Calculated properties

* gaseous WClBr4, name: tetrabromochlorotungsten: binary-encounter-Bethe (BEB) theory on G0W0 levels//ωB97X-D3(BJ) (remark: not checked against measurements) total electron ionization cross section at 70 eV 25.7 Å², total electron ionization cross section at 100 eV 24.1 Å², total electron ionization cross section at 200 eV 18.1 Å², total electron ionization cross section at 500 eV 10.2 Å², total electron ionization cross section at 1000 eV 6.07 Å²
* MoP (space group P-6m2), Ir migration by the vacancy mechanism, on P's site, paired with a vacancy of P: optB86b-vdW on r²SCAN geometries (remark: the same calculation in r2SCAN missed its lab check; an upper bound) extrinsic diffusion activation energy (fixed vacancy concentration) 1.41 eV
* IrCl3 + HCOOH → Ir(HCOO)Cl2 + HCl (gas-phase protonolysis): ωB97M-V//ωB97X-D3(BJ) (remark: this method missed its lab check on transition metals' reaction enthalpies; strong spin-orbit coupling is left out) heat of reaction ΔH at 298 K -28.9 kJ mol⁻¹, reaction Gibbs energy Δ_rG at 100 °C and 1 bar -14.2 kJ mol⁻¹, reaction Gibbs energy Δ_rG at 200 °C and 1 bar -10.6 kJ mol⁻¹, reaction Gibbs energy Δ_rG at 300 °C and 1 bar -7.3 kJ mol⁻¹, reaction Gibbs energy Δ_rG at 400 °C and 1 bar -4.1 kJ mol⁻¹
* α-Al2O3(0001) (hydroxylated, bridging OH: 15.3 nm⁻²), band of the rock of CH3 bonded to Si (mixed with the bend of OH bonded to two Al; the highest in wavenumber of 3 such; 3 modes per cell) at the reacting site before the step O-SiMe3* + TiCl4 → O-TiCl3* + SiMe3Cl (earlier: SiMe3(NMe2) binds at O-H and loses NMe2 as HNMe2), cell covering 1.4 square nanometres: r²SCAN+rVV10 (remark: such values missed their lab check in r2SCAN+rVV10) lower end of the band's harmonic frequency range 807 cm⁻¹, harmonic wave number of the uppermost mode in the band 852 cm⁻¹